According to DFT (r2SCAN), NbPd6Ti (P4/mmm, tetragonal) has an average volume per atom of 15.1 Å³/atom. At the r2SCAN+rVV10 level, Mn2S6Ti (C2/m, monoclinic) shows a hydrostatic pressure coefficient of the energy gap of -86.9 meV/GPa, a calculated hydrostatic deformation potential of the gap (dE_g/dlnV) of 2.62 eV, a calculated logarithmic volume derivative of the minimum direct bandgap of 2.62 eV, a logarithmic derivative of the magnetic moment with respect to volume of 0.25 and a bulk modulus −V(∂P/∂V) of 30.2 GPa.